First-principles data

Calculations on the neutral Si vacancy (V_Si) in CdAg2SiTe4 (I-4) (Si-rich) with r2SCAN+rVV10 yield a defect formation enthalpy ΔH_f of 2.2 eV. Calculations on the neutral Ag vacancy (V_Ag) in Cd2Ag3F7 (Cmc2_1) (Ag-rich) with r2SCAN+rVV10 yield a defect formation enthalpy ΔH_f of 1.0 eV. Calculations on the neutral Si vacancy (V_Si) in ThSiO4 (I4_1/amd) (Si-rich) with DFT-r2SCAN yield a defect formation enthalpy ΔH_f of 13.2 eV. With DFT-r2SCAN, we obtain for the neutral C vacancy (V_C) in Nb2HfThC4 (P2/m) (C-rich) a defect formation enthalpy ΔH_f of -0.1 eV. With DFT-HSE06, we obtain for the neutral O vacancy (V_O) in LaSr2SbO6 (P2_1/c) (O-rich) a defect formation enthalpy ΔH_f of 4.5 eV. With DFT-r2SCAN, we obtain for the neutral O vacancy (V_O) in bixbyite In2O3 (O-rich) a defect formation enthalpy ΔH_f of 4.0 eV. Calculations on the neutral Si vacancy (V_Si) in Mg6SiO8 (Fm-3m) (Si-rich) with DFT-r2SCAN yield a defect formation enthalpy ΔH_f of 13.8 eV. Calculations on the neutral N vacancy (V_N) in BeGeN2 (I-42d) (N-rich) with DFT-r2SCAN yield a defect formation enthalpy ΔH_f of 3.7 eV. Calculations on a neutral Nb vacancy in Sr5Nb4O15 (P-3c1) (Nb-rich) with DFT-r2SCAN yield a defect formation enthalpy ΔH_f of 12.8 eV. Calculations on a neutral O vacancy in Y2BiO2 (I4/mmm) (O-rich) with DFT-r2SCAN yield a defect formation enthalpy ΔH_f of 6.4 eV. Calculations on the neutral O vacancy (V_O) in TaLi7O6 (R3) (O-rich) with DFT-r2SCAN yield a defect formation enthalpy ΔH_f of 7.0 eV. Calculations on the neutral Fe vacancy (V_Fe) in RuFeCa2Si2 (P-4m2) (Fe-rich) with r2SCAN+rVV10 yield a defect formation enthalpy ΔH_f of 0.9 eV. With r2SCAN+rVV10, we obtain for the neutral Zn vacancy (V_Zn) in ZnAgCa (C2/m) (Zn-rich) a defect formation enthalpy ΔH_f of 0.9 eV. Calculations on the neutral O vacancy (V_O) in CoCa2TeO6 (P2_1/c) (O-rich) with r2SCAN+U yield a defect formation enthalpy ΔH_f of 3.7 eV. With r2SCAN+U, we obtain for the neutral Ni vacancy (V_Ni) in NiAsO3 (P1) (Ni-rich) a defect formation enthalpy ΔH_f of 4.7 eV. Calculations on a neutral O vacancy in Sr6ZrO8 (Fm-3m) (O-rich) with DFT-r2SCAN yield a defect formation enthalpy ΔH_f of 6.8 eV. With DFT-r2SCAN, we obtain for the neutral O vacancy (V_O) in Ru4Bi3YO14 (R-3m) (O-rich) a defect formation enthalpy ΔH_f of 3.0 eV. With r2SCAN+rVV10, we obtain for the neutral As vacancy (V_As) in PdCuAsSe2 (Cmc2_1) (As-rich) a defect formation enthalpy ΔH_f of 1.8 eV. Calculations on a neutral Mn vacancy in LiMn2F7 (C2/c) (Mn-rich) with r2SCAN+U yield a defect formation enthalpy ΔH_f of 8.2 eV. Calculations on the neutral O vacancy (V_O) in LaBaO (P4/nmm) (O-rich) with DFT-r2SCAN yield a defect formation enthalpy ΔH_f of 6.6 eV. Calculations on the neutral Pt vacancy (V_Pt) in Pt7Li (Fm-3m) (Pt-rich) with DFT-PBEsol yield a defect formation enthalpy ΔH_f of 1.3 eV. With DFT-r2SCAN, we obtain for the neutral In vacancy (V_In) in InGd3Si (Cmmm) (In-rich) a defect formation enthalpy ΔH_f of 2.0 eV. Calculations on the neutral Sr vacancy (V_Sr) in CdAuSr (Pnma) (Sr-rich) with DFT-r2SCAN yield a defect formation enthalpy ΔH_f of 2.4 eV. With DFT-r2SCAN, we obtain for the neutral Te vacancy (V_Te) in MgNa2GeTe4 (I-42m) (Te-rich) a defect formation enthalpy ΔH_f of 1.3 eV.